Computed values

At the r²SCAN+rVV10 level, orthorhombic CuTiSn$_{2}$S$_{5}$ (copper titanium tin sulfide) (Cmc2$_{1}$) shows a quadrupole coupling size (Ti) of 11.0 MHz and a highest NQR line (Ti) of 2.19 MHz.
At the r²SCAN+U level, orthorhombic CeFeO$_{3}$ (cerium iron oxide) (Pnma) shows a formation energy of -2.8 eV/atom.
According to r²SCAN+rVV10, monoclinic BrCl$_{2}$Y (C2/m) has an electron mass within layers of 1.1 m_e, an electron density of states mass of 1.3 m_e, an effective density of conduction states at 300 K of 3.5e+19 per cm³, a distance to the next conduction band of 0.30 eV, a hole mass of 1.8 m_e and a hole mass within layers of 2.5 m_e.
According to r²SCAN, LaMn5Si3 (Cmcm) has a mean Bader basin volume (La) of 22.3 Å³, a mean Bader basin volume (Mn) of 13.5 Å³ and a mean Bader basin volume (Si) of 20.1 Å³.
At the r²SCAN+rVV10 shifted to the HSE06 gap level, monoclinic Rb$_{3}$Nb$_{2}$S$_{11}$ (rubidium niobium sulfide) (P2$_{1}$/c) shows a refractive index at 589 nm (at 42° from c) of 2.48, a refractive index at 589 nm (along b) of 2.55 and a refractive index at 589 nm (at 27° from a) of 2.63.
At the r²SCAN+rVV10 level, monoclinic CCl$_{2}$O$_{2}$ (C2/m) shows a mean electron effective mass of 9.10 m_e.
According to r²SCAN, cubic K$_{2}$Pb$_{2}$O$_{3}$ (potassium lead oxide) (I2$_{1}$3) has an electron density of states mass of 2.1 m_e, an effective density of conduction states at 300 K of 7.5e+19 per cm³, a distance to the next conduction band of 0.00 eV, a hole mass of 0.34 m_e, a hole density of states mass of 0.32 m_e and an effective density of valence states at 300 K of 4.6e+18 per cm³.
According to r²SCAN+rVV10, InGa4Sb5 (R3m) has a distance to the next valence band of 0.00 eV.